Computed values

perovskite BaTiO3 with 6 Pb for Ba in 8 formula units, one quasi-random cell, stress-free, space group P4mm by r2SCAN+rVV10 (remark: not checked against measurements) → average Pb–ligand bond length 2.651 Å, shortest Pb bond length 2.514 Å, ECoN(Pb) 8.4, Δr_max(Pb) from the ideal site 0.47 Å, average Ba–ligand bond length 2.814 Å, shortest Ba bond length 2.756 Å